DFT results

Calculations on Pd3Cu3Ga2 [Pmmm] with hybrid DFT (HSE06) yield a lowest Γ-point phonon frequency excluding acoustic modes (imaginary reported as negative) of 90.11 cm^-1.